Calculated properties

| compound | space group | system | theory | remark | result |
|---|---|---|---|---|---|
| ordered Ga0.75Al0.25P | P-43m | - | r2SCAN with HSE06 band edges | - | p-type pinning energy E_pin(p) − E_VBM -0.38 eV; n-type doping limit below the CBM -0.29 eV |
| AgPS | Pnma | substitutional fluorine impurity at the sulfur site (F_S), at the allowed chemical potentials that minimize its formation energy | r2SCAN with HSE06 band edges | - | defect formation energy of the +1 charge state for EF at the valence band edge 0.71 eV; defect formation energy of the -1 charge state for EF at the valence band edge 1.75 eV |
| Tm0.75Ca0.25Ni2Ge2 | I4/mmm | disordered solid solution | r²SCAN | - | mixing enthalpy ΔH_mix 3.6 meV per atom; Ω (regular solution model) 0.096 eV per shared site; ρ_calc 8.44 g/cm^3; excess volume relative to Vegard's law -0.1 % |
| As5Te7I | Cm | (10-1) surface, ending in Te over Te and Te and, on the other side, ending in I over Te | r2SCAN+rVV10 | - | average surface energy of the two slab faces 0.19 J/m2; mean direction-averaged surface stress (tensile positive) 0.2 N/m |
| Y5ScMg4 | P4/mmm | (101)-oriented surface, terminated by YMg over YMg and YSc | r²SCAN | - | surface energy γ 1.0 J/m2 |
| Lu2Ru1.5Ti0.5O7 | Fd-3m | disordered solid solution | r²SCAN | - | V/N 12 A^3/atom |
| Rb4CdBr6 | R-3c | (10-11) surface, ending in Br over half a plane of Rb and Rb, from the bulk band edges | HSE06 | - | CBM depth below vacuum 1.7 eV |
| delafossite CuAlO2 | R-3m | substitutional carbon impurity at the oxygen site (C_O) | r2SCAN with HSE06 band edges | - | full width at half maximum of the emission band at room temperature for hole capture at charge -1 0.49 eV |
| CoB2O4 | C2/c | - | r2SCAN+U | - | calculated electronic band gap 3.1 eV |
| Y1.5Sc4.5WO12 | R-3 | disordered solid solution | HSE06 | - | energy gap Eg from the VBM to the CB valley at k ≈ (0.33, 0.5, 0.05) 4.72 eV; energy gap Eg from the VBM to the CB valley at k ≈ (0.53, 0.27, 0.07) 4.77 eV; energy gap to the conduction band edge at the zone-boundary point k = (0, 1, 0.5) 4.81 eV; energy gap Eg from the VBM to the CB valley at k ≈ (0.47, −0.4, 0.17) 4.89 eV |
| cubic La2O3 | Ia-3 | substitutional praseodymium impurity at the lanthanum site (Pr_La), Wyckoff position 24d at (0.28, 0, 0.25) | HSE06 | 4f levels left out | trap level Et − Ev (0/-) 4.77 eV; trap depth Ec − Et (0/-) 0.17 eV |
| MgHg2CdS4 | I-42m | - | r2SCAN+rVV10 | - | NN Mg–S separation 2.44 Å; NN Cd–S separation 2.53 Å; NN Hg–S separation 2.55 Å |
| RhGeTe3 | R-3 | substitutional arsenic impurity at the tellurium site (As_Te), at the allowed chemical potentials that minimize its formation energy | r2SCAN+rVV10 with HSE06 band edges | - | energy of defect formation with the Fermi level at the gap centre 0.89 eV |
| BaO3 | Aea2 | (100)-oriented surface, terminated by O over BaO, from the bulk band edges | HSE06 | - | CBM depth below vacuum 0.3 eV |
| ScGaO3 | C2/c | (100)-oriented surface, terminated by Ga over O, from the bulk band edges | r²SCAN | - | CBM depth below vacuum 3.8 eV |
| RuSbTe | P2_1 | (100)-oriented surface, terminated by SbTe over 2 Ru | r²SCAN | - | onset of empty surface states below the bulk CB edge 0.87 eV; mean of the two principal surface stresses (tension positive) 0.2 N/m |
| CaAlSiO4F | C2/c | Si vacancy, in the growth that favours it most | r2SCAN with HSE06 band edges | further charges may be stable | energy of defect formation with the Fermi level at the gap centre 5.63 eV |
| BaAu2SnS4 | C2221 | S vacancy, site 8c at 0.21 0.49 0.32, in the growth that favours it most | r2SCAN+rVV10 with HSE06 band edges | further charges may be stable | energy of defect formation with the Fermi level at the gap centre 1.36 eV |
| La2Sn0.5Zr1.5O7 | Fd-3m | random alloy | r²SCAN | - | heat of formation -3.6 eV/atom |
| Rb2B12H12 | Fm-3 | (111)-oriented surface, terminated by 3 H over Rb, from the bulk band edges | r²SCAN | - | IP 7.0 eV |
| Si | - | arsenic–vacancy pair (Vac_Si–As_Si) | HSE06 | - | M_tot (q = +1) 0 μB; M_tot (q = 0) 1 μB |
| Sr6Bi3O2 | I4/mmm | (001)-oriented surface, terminated by Sr over Bi | r2SCAN+rVV10 | - | surface energy γ 0.4 J/m2 |
| cinnabar-type HgO | - | (10-10)-oriented surface, terminated by O over Hg, from the bulk band edges | HSE06 | - | IP 7.2 eV |
| GaAlTeS | P3m1 | - | r2SCAN+rVV10 | - | heat of formation -0.6 eV/atom |